{"formula": "Au4Ag2ZnCd", "sg": "I4/mmm", "case": "+2% axial strain in the [110] direction", "xc": "HSE03", "mean atomic volume [Å³/atom]": 17.6}
{"formula": "B2PAs", "sg": "Pmc2_1", "case": "(001)-plane biaxial strain: +1.2%", "xc": "r2SCAN", "total energy per atom referenced to zero strain [meV atom⁻¹]": 4.830, "half-trace of the in-plane stress tensor (compression negative) [GPa]": 4.974}
{"formula": "YNi3Cu2", "sg": "P6/mmm", "case": "-0.75% biaxial strain in the (0001) plane", "xc": "vdW-DF3-opt2", "density of states within about 0.2 eV of the Fermi energy [states/eV per atom]": 0.667, "total energy per atom referenced to zero strain [meV atom⁻¹]": 1.753, "half-trace of the in-plane stress tensor (compression negative) [GPa]": -2.157}
{"formula": "ZrCoZn", "sg": "Cmcm", "xc": "HSE06", "remark": "without LO-TO splitting", "highest phonon wavenumber at q = 0 (without LO–TO splitting) [1/cm]": 254}
{"formula": "Sc3VN4", "sg": "Cmmm", "xc": "PBEsol+DMFT", "max. long-lived d moment (PM state) [Bohr magnetons]": 1.147, "maximum equal-time d-shell moment [Bohr magnetons]": 1.952, "quasiparticle mass renormalisation": 2.404}
{"formula": "wurtzite BeO", "sg": "P63mc", "case": "+2% uniaxial strain along [11-20], other dimensions held", "observed": "unstrained BeO (hexagonal, P63mc): refractive index = 1.72 (at 589 nm); unstrained BeO (wurtzite, P63mc): exciton binding energy = 175 meV", "xc": "HSE06+BSE", "binding energy of the first direct exciton [eV]": 0.648, "optical gap (lowest bright exciton) [eV]": 8.621, "refractive index at 589 nm including excitonic effects": 1.795}
{"formula": "Hg4SiGe3Te4", "sg": "P3m1", "case": "(0001) biaxial strain, ε_∥ = -2.25%, ε_⊥ = 0", "xc": "r2SCAN", "lowest zone-center optical phonon frequency (negative if imaginary) [1/cm]": 39.74}
{"formula": "Y6AlGaN2", "sg": "Fm-3m", "xc": "MACE-MPA-0 (machine-learned potential)", "mean atomic volume [Å³/atom]": 21.7}
{"formula": "La5YSc2O12", "sg": "P1", "xc": "SG4", "CBM effective mass [m_0]": 0.69}
{"formula": "NaBiTi2O6", "sg": "P4mm", "xc": "r2SCAN+D3(BJ)-ATM", "mean atomic volume [Å³/atom]": 12.4}
{"formula": "Rb4HCl2Br", "sg": "P2/m", "case": "+0.5% uniaxial strain along [100]", "xc": "vdW-DF3-opt1", "computed VBM–CBM gap [eV]": 3.50}
{"formula": "TiMoGe", "sg": "P4/nmm", "xc": "r2SCAN+SOC", "mean atomic volume [Å³/atom]": 15.4}